We ran r2SCAN+D3(BJ)+SOC on a P substitutional on S (site 3 of 5) in Sn4S5SeTe2 (Pm, no. 6) (1/10 substitution) and found that its electronic DOS in a window of about ±0.4 eV centered on the Fermi energy is 0.186 states/eV per atom. We ran PBEsol on a Br substitutional on Cl in SmBi2O4Cl (P4/mmm, no. 123) (1/4 substitution) and found that its electronic DOS in a window of about ±0.4 eV centered on the Fermi energy is 0.688 states/eV per atom, its spin polarization near the Fermi level is 99.15 %, its total spin magnetic moment of the cell is 19.98 μB and its largest single-site spin moment (m_max) is 4.967 μB. When a neutral Co interstitial in CoPdO3 (R-3) (40-atom cell) is calculated with SCAN, the electronic DOS in a window of about ±0.4 eV centered on the Fermi energy is 0.662 states/eV per atom. When Zr6V5BiC2 (R3m, no. 160) (middle dopant pair) is calculated with r2SCAN+rVV10+SOC (remark: doubtful: the cells may differ in a second way, such as a distortion that only some of them made, so their differences needn't come from the stated change), the electronic DOS in a window of about ±0.4 eV centered on the Fermi energy is 1.022 states/eV per atom. We ran LDA on La3NiAl5 (P31m, no. 157) and found that its electronic DOS in a window of about ±0.4 eV centered on the Fermi energy is 0.647 states/eV per atom. When a neutral Ge interstitial in LaGa2Ge2 (P-3m1) (30-atom cell) is calculated with HISS, the electronic DOS in a window of about ±0.4 eV centered on the Fermi energy is 0.255 states/eV per atom. When an Ag substitutional on Mg in CaMgGa2 (P4/mmm, no. 123) (1/8 substitution) is calculated with HSE06, the electronic DOS in a window of about ±0.4 eV centered on the Fermi energy is 0.279 states/eV per atom. We ran LDA on a neutral Ni-on-Co antisite defect (next to 5 Co, 3 Ge, 3 Ni and 2 Si) in Co3NiSiGe (Pmn2_1, no. 31) (supercell size: 24 atoms) and found that its electronic DOS in a window of about ±0.4 eV centered on the Fermi energy is 0.975 states/eV per atom, its spin polarization near the Fermi level is -9.19 %, its total spin magnetic moment of the cell is 2.46 μB and its largest single-site spin moment (m_max) is 0.295 μB. We ran HISS on an I substitutional on Se in Y5SnSe4 (I4/m, no. 87) (1/12 substitution) and found that its electronic DOS in a window of about ±0.4 eV centered on the Fermi energy is 0.354 states/eV per atom. We ran PBEsol on a neutral Ca vacancy (next to 2 Ag and 6 Ga) in Ca6AgGa5 (Cmmm, no. 65) (supercell size: 36 atoms) and found that its electronic DOS in a window of about ±0.4 eV centered on the Fermi energy is 0.520 states/eV per atom. When a neutral Co-on-Fe antisite defect (next to 8 Co) in Fe3Co2 (I4/mmm, no. 139) (supercell size: 25 atoms) is calculated with r²SCAN, the electronic DOS in a window of about ±0.4 eV centered on the Fermi energy is 0.493 states/eV per atom, the spin polarization near the Fermi level is -47.93 %, the total spin magnetic moment of the cell is 60.59 μB and the largest single-site spin moment (m_max) is 3.054 μB. We ran MS-B86bl on a Co substitutional on Ni in HfRuNiZn (Pmmm, no. 47) (1/8 substitution) and found that its electronic DOS in a window of about ±0.4 eV centered on the Fermi energy is 0.283 states/eV per atom. When Ga substituting for Fe in FeZnSn2O6 (R3) (1 in 4) is calculated with r²SCAN (remark: doubtful: the cells may differ in a second way, such as a distortion that only some of them made, so their differences needn't come from the stated change), the electronic DOS in a window of about ±0.4 eV centered on the Fermi energy is 0.074 states/eV per atom, the spin polarization near the Fermi level is -52.58 %, the total spin magnetic moment of the cell is 11.94 μB and the largest single-site spin moment (m_max) is 3.502 μB. When a Cl substitutional on O (next to 1 Cr and 2 Sc) in Sc2IrCrO8 (Cmmm, no. 65) (6.25% Cl doping) is calculated with LDA, the electronic DOS in a window of about ±0.4 eV centered on the Fermi energy is 0.526 states/eV per atom, the spin polarization near the Fermi level is 15.80 %, the total spin magnetic moment of the cell is 4.668 μB and the largest single-site spin moment (m_max) is 1.627 μB. We ran r2SCAN-L on N substituting for O (next to 2 V and 1 W) in WVO4 (I41md) (12.5% N) and found that its electronic DOS in a window of about ±0.4 eV centered on the Fermi energy is 0.360 states/eV per atom. We ran BEEF-vdW on Ti4Co7Ge3Si3 (R3m, no. 160) and found that its electronic DOS in a window of about ±0.4 eV centered on the Fermi energy is 0.765 states/eV per atom.